| Compound | Space group | Case | Theory | Result |
|---|---|---|---|---|
| hexagonal CdSe | - | - | DFT-PBEsol | lowest zone-center optical phonon frequency (negative if imaginary) 33.01 cm-1 |
| LaFeS3 | R3m | pressure: 3 GPa | DFT-PBE | volume per atom 19 Å3/atom |
| Ga3N2As | P6_3mc | - | DFT-PBEsol | formation energy per atom -0.2 eV per atom |
| Ru5Pt3Ag2 | Cmmm | -3% uniaxial strain along [100] | DFT-PBE | electronic density of states near the Fermi level (within about 0.2 eV) 1.474 states/eV per atom; degree of spin polarisation around EF 0.54 %; maximum local spin moment 0.323 μB; E_strained − E_unstrained 9.445 meV/atom; σ (uniaxial, tension positive) -6.486 GPa |
| MgZnO2 | C2/m | +1.5% biaxial strain in the (001) plane | DFT-r2SCAN | electron effective mass m* 0.28 m_0 |
| ZrMnSn2 | Pmm2 | spins alternating (001) planes | DFT-PBEsol | volume per atom 20 Å3/atom |
| LaLuAl2O6 | P4/mmm | pressure: 7.5 GPa | DFT-r2SCAN | theoretical Eg^dir 4.255 eV |
| WMoO6 | Pmc2_1 | - | DFT-HSE06 | theoretical E_gap 2.6 eV |